Computed values

surface dissociation step Ti(CH₃)Cl₂* + * → Ti(CH₃)Cl* + Cl* on N/Ti-terminated TiN(100) by harmonic transition-state theory on r²SCAN+rVV10//rev-vdW-DF2 (remark: the same calculation in rev-vdW-DF2 missed its lab check on barriers) => log10 of the forward rate constant in s⁻¹ (200 °C) 2.7, log10 of the forward rate constant in s⁻¹ (300 °C) 4.3, log10 of the forward rate constant in s⁻¹ (400 °C) 5.5, log10 of the backward rate constant in s⁻¹ (300 °C, per site at unit coverages) 9.1
CH₃OH* → CH₃O* + H* on Ru(10-15) with 0.6 p-cymene molecules per nm² preadsorbed, 1.69 nm² cell, cymene: p-cymene by harmonic transition-state theory on RPBE//rev-vdW-DF2 (remark: the search may have missed a lower arrangement of the layer) => log10 of the forward rate constant in s⁻¹ (200 °C) 7.1, log10 of the forward rate constant in s⁻¹ (300 °C) 8.2, log10 of the forward rate constant in s⁻¹ (400 °C) 9.0, log10 of the backward rate constant in s⁻¹ (300 °C, per site at unit coverages) -0.2
the reaction MoO2Br2* + Al* → MoO2Br* + AlBr* on Mo(110) precovered with 14.3 Al per nm², 1.12 nm² cell by harmonic transition-state theory on rev-vdW-DF2 (remark: this method missed its lab check on clean surfaces' barriers; an adsorbed state may be short-lived; it may split as it lands; may be too fast, as any rise to the separated fragments isn't counted) => log10 of the forward rate constant in s⁻¹ (200 °C, per site at unit coverages) 7.6, log10 of the forward rate constant in s⁻¹ (300 °C, per site at unit coverages) 8.5, log10 of the forward rate constant in s⁻¹ (400 °C, per site at unit coverages) 9.2
Al(N(CH₃)₂)Br* → AlBr* + N(CH₃)₂* on the Al-terminated D0_23-ZrAl₃(110) surface by harmonic transition-state theory on rev-vdW-DF2 (remark: this method missed its lab check on barriers) => log10 of the forward rate constant in s⁻¹ (200 °C) 4.0, log10 of the forward rate constant in s⁻¹ (300 °C) 5.7, log10 of the forward rate constant in s⁻¹ (400 °C) 6.9, log10 of the backward rate constant in s⁻¹ (300 °C, per site at unit coverages) 6.9
cleavage of Ni(CH₂CHCH₂)₂* into Ni(CH₂CHCH₂)(CH₂CCH₂)* + H* on a NiSi₂(111) slab terminated by Si and pre-covered by 2.6 N(CH₃)₂ per nm², 1.15 nm² cell by harmonic transition-state theory on rev-vdW-DF2 (remark: this method missed its lab check on clean surfaces' barriers; the barrier may be too low, as DFT didn't follow the whole path; may be too fast, as any rise to the separated fragments isn't counted) => log10 of the forward rate constant in s⁻¹ (200 °C) -1.0, log10 of the forward rate constant in s⁻¹ (300 °C) 1.7, log10 of the forward rate constant in s⁻¹ (400 °C) 3.6, log10 of the reaction probability per collision from the gas (300 °C, if the layer doesn't block it) -0.1
the reaction SiF2CH3* → CH3* + SiF2* on Si/Ti-terminated C54-TiSi2(131) (axes a < b < c) by harmonic transition-state theory on rev-vdW-DF2 (remark: this method missed its lab check on barriers) => log10 of the forward rate constant in s⁻¹ (200 °C) 5.8, log10 of the forward rate constant in s⁻¹ (300 °C) 7.1, log10 of the forward rate constant in s⁻¹ (400 °C) 8.0, log10 of the backward rate constant in s⁻¹ (300 °C, per site at unit coverages) 9.1
the reaction CH2OH* → CHOH* + H* on Si-terminated ZrSi2(021) (axes c < a < b) by harmonic transition-state theory on RPBE//rev-vdW-DF2 => log10 of the forward rate constant in s⁻¹ (200 °C) -0.1, log10 of the forward rate constant in s⁻¹ (300 °C) 2.1, log10 of the forward rate constant in s⁻¹ (400 °C) 3.7, log10 of the backward rate constant in s⁻¹ (300 °C, per site at unit coverages) 5.8
reaction Rh(Me-amd)(CO)2* → Rh(Me-amd)(CO)* + CO* on Rh(111) precovered with 7.6 CO per nm², 1.57 nm² cell, Me-amd: N,N'-dimethylacetamidinate by harmonic transition-state theory on RPBE//rev-vdW-DF2 (remark: may be too fast, as any rise to the separated fragments isn't counted; the reactant is unbound in this method, so this means little) => log10 of the forward rate constant in s⁻¹ (200 °C) 13.0, log10 of the forward rate constant in s⁻¹ (300 °C) 13.1, log10 of the forward rate constant in s⁻¹ (400 °C) 13.1
the reaction ScI3* → ScI2* + I* on Al/Sc-terminated Al3Sc(111) precovered with 8.6 CH3 per nm², 1.16 nm² cell by harmonic transition-state theory on RPBE//rev-vdW-DF2 (remark: may be too fast, as any rise to the separated fragments isn't counted) => log10 of the forward rate constant in s⁻¹ (200 °C) -11.7, log10 of the forward rate constant in s⁻¹ (300 °C) -7.5, log10 of the forward rate constant in s⁻¹ (400 °C) -4.5, log10 of the reaction probability per collision from the gas (300 °C, if the layer doesn't block it) -21.5
the reaction CH3NCH2* → CH3NCH* + H* on Al/Cu-terminated θ-CuAl2(101) by harmonic transition-state theory on rev-vdW-DF2 (remark: this method missed its lab check on barriers) => log10 of the forward rate constant in s⁻¹ (200 °C) 4.1, log10 of the forward rate constant in s⁻¹ (300 °C) 5.9, log10 of the forward rate constant in s⁻¹ (400 °C) 7.1, log10 of the backward rate constant in s⁻¹ (300 °C, per site at unit coverages) 6.8, log10 of the reaction probability per collision from the gas (300 °C) 0.0
reaction Ir(MeCp)(cod)* → Ir(cyclo[CCH2CH2CHCHCH2CH2CH])(MeCp)* + H* on Ir(111) precovered with 7.4 O per nm², 1.61 nm² cell, cod: 1,5-cyclooctadiene by harmonic transition-state theory on rev-vdW-DF2 (remark: this method missed its lab check on clean surfaces' barriers; includes a transfer of charge that depends on the cell, and is probably overstated; may be too fast, as any rise to the separated fragments isn't counted) => log10 of the forward rate constant in s⁻¹ (200 °C) 0.8, log10 of the forward rate constant in s⁻¹ (300 °C) 2.9, log10 of the forward rate constant in s⁻¹ (400 °C) 4.3
surface decomposition of NiI₂* to NiI* + I* on the Al termination of NiAl(100) by harmonic transition-state theory on r²SCAN+rVV10//rev-vdW-DF2 (remark: the same calculation in rev-vdW-DF2 missed its lab check on barriers) => log10 of the forward rate constant in s⁻¹ (200 °C) 11.6, log10 of the forward rate constant in s⁻¹ (300 °C) 11.7, log10 of the forward rate constant in s⁻¹ (400 °C) 11.8, log10 of the backward rate constant in s⁻¹ (300 °C, per site at unit coverages) 10.6
dissociation of adsorbed Si₂Cl₆ into 2 adsorbed SiCl₃ on the Si-terminated NbSi₂(10-12) surface precovered with 13.7 Si per nm², 1.53 nm² cell by harmonic transition-state theory on r²SCAN+rVV10//rev-vdW-DF2 (remark: the same calculation in rev-vdW-DF2 missed its lab check on clean surfaces' barriers; the layer has a lower arrangement that the search missed; DFT didn't follow the whole path; may be too fast, as any rise to the separated fragments isn't counted) => log10 of the forward rate constant in s⁻¹ (200 °C) 4.1, log10 of the forward rate constant in s⁻¹ (300 °C) 5.5, log10 of the forward rate constant in s⁻¹ (400 °C) 6.6, log10 of the reaction probability per collision from the gas (300 °C) -6.6
NH₂* → NH* + H* on Ru/Si-terminated CsCl-type RuSi(110) with 14.4 Si/nm² preadsorbed, 0.97 nm² cell by harmonic transition-state theory on RPBE//rev-vdW-DF2 (remark: the surface itself rearranges) => log10 of the forward rate constant in s⁻¹ (200 °C) 3.1, log10 of the forward rate constant in s⁻¹ (300 °C) 4.5, log10 of the forward rate constant in s⁻¹ (400 °C) 5.6, log10 of the backward rate constant in s⁻¹ (300 °C, per site at unit coverages) 4.2
reaction Co(acac)3* → Co(acac)2* + acac* on Si-terminated CoSi2(111) precovered with 5.4 Cl per nm², 1.49 nm² cell, acac: acetylacetonate by harmonic transition-state theory on rev-vdW-DF2 (remark: this method missed its lab check on clean surfaces' barriers; the barrier may be far too high, as the path may not begin at the reactant's lowest pose; a lower path may have been missed; DFT didn't follow the whole path; may be too fast, as any rise to the separated fragments isn't counted) => log10 of the forward rate constant in s⁻¹ (200 °C) 4.6, log10 of the forward rate constant in s⁻¹ (300 °C) 6.2, log10 of the forward rate constant in s⁻¹ (400 °C) 7.4, log10 of the reaction probability per collision from the gas (300 °C, if the layer doesn't block it) -6.4
reaction Pt(MeCp)(CH3)3* + O* → Pt(CH3)3* + cyclo[C(CH3)(O)CHCHCHCH]* on Pt(111) by harmonic transition-state theory on optB88-vdW//rev-vdW-DF2 (remark: the same calculation in rev-vdW-DF2 missed its lab check on barriers; only an estimate, as no saddle converged) => log10 of the forward rate constant in s⁻¹ (200 °C, per site at unit coverages) 5.5, log10 of the forward rate constant in s⁻¹ (300 °C, per site at unit coverages) 6.7, log10 of the forward rate constant in s⁻¹ (400 °C, per site at unit coverages) 7.6, log10 of the backward rate constant in s⁻¹ (300 °C, per site at unit coverages) -10.3